{"formula": "Si", "case": "N_{i} defect, charge 0, spin 1/2, about Cs symmetry, nucleus: Si with 1 N at 1.73 Å and 3 Si at 2.29 to 2.65 Å, with the most spin", "xc": "DD-PBE0 on HSE06 geometries", "remark": "the isotropic part lacks core polarization", "isotropic ²⁹Si hyperfine coupling a [MHz]": -140, "axial ²⁹Si hyperfine coupling b (A∥ = a + 2b) [MHz]": -43.9}